## As2Ga3Sb(100) surface (Imm2), 8.2 Å thick layer
optB88-vdW results
ionization potential: 4.81 eV

## MnO (R-3m), neutral Mn vacancy, 28-atom cell, O-rich
LAK results
remark: doubtful: it includes the strain energy of another functional's geometry
formation energy: -2.22 eV

## ordered Sc0.8In0.2N (Immm)
DFT-r2SCAN results
electron effective mass: 0.34 m_e

## ordered W0.5Mo0.5Se1.5Te0.5 (Imm2), neutral missing W atom (v_W) (next to 2 Se and 4 Te), 24-atom simulation cell, with respect to the elemental phases
MACE-MPA-0+D3(BJ) (machine-learned potential) results
formation energy: 1.72 eV

## WC-type tantalum(IV) carbide
DFT-PBEsol results
lattice constant a: 3.024 Å
lattice constant c: 2.855 Å
density: 14.17 g/cm³
mean distance to the nearest neighbour: 2.255 Å
shortest distance between two atoms: 2.255 Å
observed: TaC (Fm-3m): density 14.48 g/cm³ (theoretical (fully dense))

## Li7Sn2 (Cmmm), substitutional Cd on the Sn site (Cd_Sn) (next to 14 Li), site fraction 1/8
DFT-PBE results
density of states within about 0.4 eV of the Fermi level: 0.238 states/eV per atom

## CdZn4Se5 (I-4m2), (100) surface, 8.2 Å film
SevenNet-l3i5 (machine-learned potential) results
surface energy: 0.33 J/m2

## BiPbRh (Ima2)
PET-OMAD-S (machine-learned potential) results
shear modulus (Hill average): 27.12 GPa
Young's modulus (Hill average): 74.08 GPa